First-principles data

r2SCANh run on ordered In₂Se₀.₅S₂.₅ (Imma) finished: magnetic moment per atom = 0.00 μ_B/atom
DFT-r2SCAN run on hexagonal Mg₂Ni finished: magnetic moment per atom = 0.00 μ_B/atom
DFT-r2SCAN run on Sc₂Ti₃Si₄ (P2₁/c) finished: magnetic moment per atom = 0.00 μ_B/atom
DFT-r2SCAN run on half-Heusler ZrPtPb finished: magnetic moment per atom = 0.00 μ_B/atom